{"compound": "YMoO3", "space_group": "#62", "system": "(121)-oriented surface", "method": "r²SCAN", "remark": "on (121), O next to Mo and Y, H to O", "energy of H2O's fragments side by side in r2SCAN [eV]": -2.09}
{"compound": "BaPdIn2Si", "space_group": "I4mm", "system": "(112) surface", "method": "r²SCAN", "remark": "on the Si side of (112), O next to Ba and In, H to Si", "energy of H2O's fragments side by side in r2SCAN [eV]": -1.05}
{"compound": "Ti3ZnN", "space_group": "#63", "system": "(130)-oriented surface", "method": "r²SCAN", "remark": "on (130), next to Ti", "energy of H2O's fragments side by side in r2SCAN [eV]": -3.18}
{"compound": "A15 triniobium aluminide", "system": "(100)-oriented surface", "method": "r²SCAN", "remark": "on the Nb2Al side of (100), O next to Nb, H to Al and Nb", "energy of H2O's fragments side by side in r2SCAN [eV]": -2.45}
{"compound": "Fe4Ni3", "space_group": "P-1", "system": "(221) surface", "method": "r²SCAN", "remark": "on (221), next to Fe and Ni", "energy of H2O's fragments side by side in r2SCAN [eV]": -1.70}
{"compound": "ordered Hf0.5Zr0.5C", "space_group": "#166", "system": "(10-14)-oriented surface", "method": "r²SCAN", "remark": "on (10−14), O next to Hf, H to C", "energy of H2O's fragments side by side in r2SCAN [eV]": -1.16}
{"compound": "Ta4FeSi", "space_group": "#124", "system": "(211)-oriented surface", "method": "r²SCAN", "remark": "on (211), O next to Ta, H to Fe and Ta", "energy of H2O's fragments side by side in r2SCAN [eV]": -2.89}
{"compound": "γ-TiCu", "system": "(001)-oriented surface", "method": "r²SCAN", "remark": "on (001), next to Cu and Ti", "energy of H2O's fragments side by side in r2SCAN [eV]": -1.76}
{"compound": "ordered TaW2.5Mo2.5", "space_group": "#12", "system": "(001)-oriented surface", "method": "r²SCAN", "remark": "on the TaWMo side of (001), O next to Ta, H to Mo and W", "energy of H2O's fragments side by side in r2SCAN [eV]": -2.00}
{"compound": "HfTi2N2", "space_group": "#71", "system": "(103)-oriented surface", "method": "r²SCAN", "remark": "on (103), next to Hf and Ti", "energy of H2O's fragments side by side in r2SCAN [eV]": -2.56}
{"compound": "ZrZn2Ga", "space_group": "#123", "system": "(111)-oriented surface", "method": "r²SCAN", "remark": "on (111), next to Zn and Zr", "energy of H2O's fragments side by side in r2SCAN [eV]": -1.62}
{"compound": "MnNi2", "space_group": "#65", "system": "(311)-oriented surface", "method": "r²SCAN", "remark": "on (311), next to Mn and Ni", "energy of H2O's fragments side by side in r2SCAN [eV]": -1.45}